Computed values

We ran r²SCAN on monoclinic Ac4PdO7 [C2/m] and found that its occupation n_4d per Pd atom is 8.5, its mean energy of the filled palladium 4d states measured from the valence band edge is -2.32 eV, its occupation n_6d per Ac atom is 1.1, its mean energy of the filled actinium 6d states measured from the valence band edge is -2.29 eV, its occupation n_5f per Ac atom is 0.4 and its mean energy of the filled actinium 5f states measured from the valence band edge is -1.70 eV. When monoclinic NaTlIn2I4 [P2/m] is calculated with r²SCAN+rVV10, the occupation n_5p per I atom is 5.3 and the mean energy of the filled iodine 5p states measured from the valence band edge is -2.72 eV. We ran r²SCAN on orthorhombic Nd2Al3Ge4 [Cmce] and found that its occupation n_4p per Ge atom is 2.9 and its band center ε_4p − E_F of occupied Ge states is -3.34 eV. When trigonal Ba3NiSb2O9 [P-3m1] is calculated with r²SCAN+U, the occupation n_5p per Ba atom is 5.9, the mean energy of the filled barium 5p states measured from the valence band edge is -10.15 eV, the occupation n_3d per Ni atom is 8.2, the mean energy of the filled nickel 3d states measured from the valence band edge is -2.60 eV, the occupation n_5s per Sb atom is 0.7 and the mean energy of the filled antimony 5s states measured from the valence band edge is -8.07 eV. We ran r²SCAN on CaCu12 [I4/mmm] and found that its occupation n_3d per Cu atom is 9.8 and its band center ε_3d − E_F of occupied Cu states is -3.02 eV. We ran r²SCAN+rVV10 on CaSeO4·2H2O [C2/c] and found that its occupation n_1s per H atom is 0.4, its mean energy of the filled hydrogen 1s states measured from the valence band edge is -5.97 eV, its occupation n_4p per Se atom is 1.4, its mean energy of the filled selenium 4p states measured from the valence band edge is -4.90 eV, its occupation n_2p per O atom is 5.0 and its mean energy of the filled oxygen 2p states measured from the valence band edge is -2.10 eV. We ran r²SCAN on tetragonal LiPaN2 [I41/amd] and found that its occupation n_6d per Pa atom is 2.1, its mean energy of the filled protactinium 6d states measured from the valence band edge is -3.14 eV, its occupation n_5f per Pa atom is 1.6, its mean energy of the filled protactinium 5f states measured from the valence band edge is -1.78 eV, its occupation n_2p per N atom is 3.9 and its mean energy of the filled nitrogen 2p states measured from the valence band edge is -2.28 eV. We ran r²SCAN on orthorhombic U3Fe2Si7 [Cmmm] and found that its occupation n_6d per U atom is 3.1, its band center ε_6d − E_F of occupied U states is -3.64 eV, its occupation n_5f per U atom is 2.9, its band center ε_5f − E_F of occupied U states is -0.85 eV, its occupation n_3d per Fe atom is 7.1 and its band center ε_3d − E_F of occupied Fe states is -2.01 eV. We ran r²SCAN on orthorhombic La3Ir3Si7 [Amm2] and found that its occupation n_3p per Si atom is 2.7 and its band center ε_3p − E_F of occupied Si states is -3.72 eV. When Hf2Ni9Te [P4/mmm] is calculated with r²SCAN, the occupation n_5d per Hf atom is 3.2, the band center ε_5d − E_F of occupied Hf states is -3.35 eV, the occupation n_3d per Ni atom is 8.9, the band center ε_3d − E_F of occupied Ni states is -2.07 eV, the occupation n_5s per Te atom is 1.7 and the band center ε_5s − E_F of occupied Te states is -13.54 eV. We ran r²SCAN on rhombohedral TbCo12B6 [R-3m] and found that its occupation n_5d per Tb atom is 2.1, its band center ε_5d − E_F of occupied Tb states is -3.01 eV, its occupation n_3d per Co atom is 7.8, its band center ε_3d − E_F of occupied Co states is -2.33 eV, its occupation n_2p per B atom is 2.7 and its band center ε_2p − E_F of occupied B states is -4.42 eV. When Ni15CuGe4 [P4/mmm] is calculated with r²SCAN, the occupation n_4p per Ge atom is 3.1 and the band center ε_4p − E_F of occupied Ge states is -4.98 eV. We ran r²SCAN on hexagonal La3N2Br [P63/mmc] and found that its occupation n_4p per Br atom is 5.3 and its band center ε_4p − E_F of occupied Br states is -6.28 eV. We ran r²SCAN+rVV10 on monoclinic K3CeAc2Se6 [C2/m] and found that its occupation n_5f per Ac atom is 0.4, its mean energy of the filled actinium 5f states measured from the valence band edge is -2.25 eV, its occupation n_4p per Se atom is 4.8 and its mean energy of the filled selenium 4p states measured from the valence band edge is -2.47 eV. We ran r²SCAN on rhombohedral Ca2GdBiO6 [R3] and found that its occupation n_5d per Gd atom is 1.2, its mean energy of the filled gadolinium 5d states measured from the valence band edge is -2.03 eV, its occupation n_4f per Gd atom is 7.1, its mean energy of the filled gadolinium 4f states measured from the valence band edge is -1.78 eV, its occupation n_6s per Bi atom is 1.0 and its mean energy of the filled bismuth 6s states measured from the valence band edge is -8.14 eV. When BiMg2FeO6 [R3] is calculated with r²SCAN+U, the occupation n_6s per Bi atom is 1.0, the mean energy of the filled bismuth 6s states measured from the valence band edge is -9.06 eV, the occupation n_6p per Bi atom is 1.1, the mean energy of the filled bismuth 6p states measured from the valence band edge is -4.17 eV, the occupation n_3d per Fe atom is 5.6 and the mean energy of the filled iron 3d states measured from the valence band edge is -5.52 eV. When KLiN2H4S2O6 [P21] is calculated with r²SCAN, the occupation n_3p per K atom is 6.0, the mean energy of the filled potassium 3p states measured from the valence band edge is -10.76 eV, the occupation n_2p per N atom is 4.3, the mean energy of the filled nitrogen 2p states measured from the valence band edge is -4.08 eV, the occupation n_1s per H atom is 0.5 and the mean energy of the filled hydrogen 1s states measured from the valence band edge is -6.78 eV. When orthorhombic Ti7Sn3O20 [Cmmm] is calculated with r²SCAN, the occupation n_3d per Ti atom is 1.9, the mean energy of the filled titanium 3d states measured from the valence band edge is -3.61 eV, the occupation n_5s per Sn atom is 0.6, the mean energy of the filled tin 5s states measured from the valence band edge is -6.87 eV, the occupation n_5p per Sn atom is 0.8 and the mean energy of the filled tin 5p states measured from the valence band edge is -4.47 eV. When rhombohedral RbNaAl2Cl8 [R-3] is calculated with r²SCAN+rVV10, the occupation n_4p per Rb atom is 6.0, the mean energy of the filled rubidium 4p states measured from the valence band edge is -8.26 eV, the occupation n_3p per Al atom is 1.5, the occupation n_3p per Cl atom is 5.5 and the mean energy of the filled chlorine 3p states measured from the valence band edge is -1.18 eV. We ran r²SCAN+rVV10 on triclinic C13H8BrI2NO [P-1] and found that its occupation n_2p per C atom is 2.6, its mean energy of the filled carbon 2p states measured from the valence band edge is -5.16 eV, its occupation n_1s per H atom is 0.6, its mean energy of the filled hydrogen 1s states measured from the valence band edge is -6.39 eV, its occupation n_2p per O atom is 4.6 and its mean energy of the filled oxygen 2p states measured from the valence band edge is -5.10 eV. When triclinic C10H13AgO2S2 [P-1] is calculated with r²SCAN+rVV10, the occupation n_4d per Ag atom is 9.9, the mean energy of the filled silver 4d states measured from the valence band edge is -2.50 eV, the occupation n_1s per H atom is 0.7, the mean energy of the filled hydrogen 1s states measured from the valence band edge is -6.24 eV, the occupation n_2p per C atom is 2.9 and the mean energy of the filled carbon 2p states measured from the valence band edge is -5.58 eV. We ran r²SCAN on tetragonal BaCa19 [P4/mmm] and found that its occupation n_5p per Ba atom is 6.0 and its band center ε_5p − E_F of occupied Ba states is -14.33 eV. We ran r²SCAN on Sc3Zr2Al [Cmmm] and found that its occupation n_3d per Sc atom is 1.8, its band center ε_3d − E_F of occupied Sc states is -1.13 eV, its occupation n_4d per Zr atom is 3.2, its band center ε_4d − E_F of occupied Zr states is -1.14 eV, its occupation n_3p per Al atom is 2.7 and its band center ε_3p − E_F of occupied Al states is -1.92 eV. We ran r²SCAN on tetragonal Y2Ni4AgGe3 [P-4m2] and found that its occupation n_4d per Y atom is 2.1, its band center ε_4d − E_F of occupied Y states is -2.67 eV, its occupation n_3d per Ni atom is 8.9, its band center ε_3d − E_F of occupied Ni states is -1.93 eV, its occupation n_4d per Ag atom is 9.7 and its band center ε_4d − E_F of occupied Ag states is -5.52 eV. We ran r²SCAN+U on MgCr3(SO4)6 [R3] and found that its occupation n_3d per Cr atom is 4.0, its mean energy of the filled chromium 3d states measured from the valence band edge is -2.68 eV, its occupation n_3p per S atom is 1.2, its mean energy of the filled sulfur 3p states measured from the valence band edge is -6.72 eV, its occupation n_2p per O atom is 4.9 and its mean energy of the filled oxygen 2p states measured from the valence band edge is -3.47 eV. We ran r²SCAN+rVV10 on triclinic C6H6CdINO3 [P-1] and found that its occupation n_2p per N atom is 3.7, its mean energy of the filled nitrogen 2p states measured from the valence band edge is -4.36 eV, its occupation n_1s per H atom is 0.6, its mean energy of the filled hydrogen 1s states measured from the valence band edge is -6.10 eV, its occupation n_4d per Cd atom is 10 and its mean energy of the filled cadmium 4d states measured from the valence band edge is -6.59 eV. When monoclinic Sm3Ti3O8Se2 [P21/m] is calculated with r²SCAN+U, the occupation n_4p per Se atom is 4.7 and the mean energy of the filled selenium 4p states measured from the valence band edge is -2.09 eV. When orthorhombic CrNi2Rh3 [Cmmm] is calculated with r²SCAN, the occupation n_3d per Cr atom is 4.9, the band center ε_3d − E_F of occupied Cr states is -2.46 eV, the occupation n_3d per Ni atom is 8.7, the band center ε_3d − E_F of occupied Ni states is -2.26 eV, the occupation n_4d per Rh atom is 8.3 and the band center ε_4d − E_F of occupied Rh states is -3.03 eV. When MgAu2Zn4 [P42/mnm] is calculated with r²SCAN, the occupation n_5d per Au atom is 9.8, the band center ε_5d − E_F of occupied Au states is -5.22 eV, the occupation n_3d per Zn atom is 10 and the band center ε_3d − E_F of occupied Zn states is -7.80 eV. We ran r²SCAN+rVV10 on monoclinic CuInTiTe3 [P21/m] and found that its occupation n_3d per Cu atom is 9.8, its band center ε_3d − E_F of occupied Cu states is -3.19 eV, its occupation n_5s per In atom is 1.8, its band center ε_5s − E_F of occupied In states is -4.13 eV, its occupation n_5p per In atom is 1.2 and its occupation n_3d per Ti atom is 2.8. We ran r²SCAN on NaBa4B10O18BrF2 [P21/c] and found that its occupation n_4p per Br atom is 5.7, its mean energy of the filled bromine 4p states measured from the valence band edge is -0.50 eV, its occupation n_2p per F atom is 5.8 and its mean energy of the filled fluorine 2p states measured from the valence band edge is -2.49 eV. We ran r²SCAN on CsNd(SeO3)2 [C2/c] and found that its occupation n_5p per Cs atom is 6.0, its mean energy of the filled cesium 5p states measured from the valence band edge is -6.20 eV, its occupation n_5d per Nd atom is 1.1, its mean energy of the filled neodymium 5d states measured from the valence band edge is -3.10 eV, its occupation n_4p per Se atom is 2.1 and its mean energy of the filled selenium 4p states measured from the valence band edge is -4.63 eV.